Crystal & System & Method & Remark & Result \\
\hline
octafluorocyclobutane adsorbed on hydroxylated α-Al2O3(0001), with 15.3 bridging OH per nm² & coverage 0.73 per nm², intact & r2SCAN+rVV10 & - & shortest hydrogen bond (O-H···F, from the surface's H to the acceptor) 2.20 Å; largest change in C-F bond length on adsorption 0.013 Å \\
acetic acid adsorbed on amorphous Si3N4 with 4.3 NH2 and 4.3 NH per nm² & coverage 0.86 per nm², intact & r2SCAN+rVV10 & one small patch, and a learned potential made the glass; the surface is metastable, as it has a lower form & shortest hydrogen bond (O-H···N, from the adsorbate's H to the acceptor) 1.56 Å; largest change in O-H bond length on adsorption 0.078 Å; largest change in C-O bond length on adsorption -0.036 Å; largest change in C-C bond length on adsorption 0.009 Å \\